DFT results

Formula  Symmetry  Theory  Result
calcium lanthanum zirconium oxide CaLa2ZrO6  R3, rhombohedral  r2SCAN shifted to the HSE06 gap  direct optical absorption onset E_onset at 1 μm⁻¹ 6.14 eV; computed energy difference ΔE (absorption onset minus band gap) 0.17 eV; direct optical absorption onset E_onset at 10 μm⁻¹ 6.34 eV; direct optical absorption coefficient α at λ = 589 nm 0.00 per μm; η_max of an ideal 0.5 μm thick solar cell (direct transitions only) 0.0 %
NaNp2F7  C2/m  r²SCAN  size of the spin moment per neptunium atom with spin-orbit interaction included 3.25 Bohr magnetons